DFT results

compound & symmetry & system & method & remark & result \\
\hline
PuSn$_{3}$ & #221 & - & DFT (PBEsol) & not the ground state & Debye temperature (elastic) 222.0 K \\
HfRhPtZn & #119 & - & hybrid DFT (HSE06) & - & DOS near E$_{F}$ (about ±0.2 eV) 0.224 states/eV per atom; average Fermi velocity 9.158 10⁵ m/s \\
SeTe & C2/m & - & rev-vdW-DF2 & - & atomic volume 30.4 Å³ per atom \\
Ba$_{2}$Mg$_{4}$Cu$_{2}$ZnCd & #99 & - & DFT (LDA) & doubtful: it includes the strain energy of another functional's geometry & formation energy per atom -0.05 eV per atom \\
CB$_{4}$Cl$_{6}$O & #160 & +4.5% shear strain between [11-20] and [0001] & rVV10 & - & E(ε) − E(0) 0.581 meV atom⁻¹; stress in shear 0.198 GPa \\
TiVO$_{3}$ & #161 & - & DFT (r2SCAN) & - & a-axis length 5.035 Å; cell length c 14.04 Å; ρ 4.745 g/cm^3; mean NN distance 1.952 Å \\
ZrAg$_{3}$ & #221 & - & DFT (PBEsol) & - & DOS near E$_{F}$ (about ±0.2 eV) 1.448 states/eV per atom; average Fermi velocity 2.578 10⁵ m/s \\
Al5PtPd2 & I4/mmm & - & DFT (PBEsol) & - & bulk modulus B$_{0}$ 151 GPa \\
Pb$_{2}$ZrO$_{2}$Se$_{2}$ & #139 & - & DFT (LDA) & - & theoretical E$_{g}$ (direct) 1.556 eV \\
C2HgN2Se2 & P21/c & -2% uniaxial strain along [010] & r2SCAN+D3(BJ) & doubtful & hole eff. mass (directional harmonic avg.) 1.185 m₀ \\
Sb$_{4}$As$_{2}$SeS$_{2}$ & #2 & P-1 order & MS-B86bl & doubtful: it includes the strain energy of another functional's geometry & energy difference ΔE with respect to the C2/m ordered configuration 1.728 meV atom⁻¹ \\
monoclinic Pt$_{3}$Si & - & -2% biaxial strain in the (100) plane & PET-OMat-S (machine-learned potential) & - & atomic volume 15.0 Å³ per atom \\